{"formula": "GaN(10-10) with one NH2 on each top Ga and one H on each top N, after adsorption of 8.1 HF per nm²", "case": "removal of one surface atom as GaF3(g), 0.99 nm² cell", "xc": "RPBE//r²SCAN+rVV10", "remark": "not checked against measurements; an upper bound", "energy of removal at the most favourable site found, using surface ligands where any are needed [eV]": 2.59}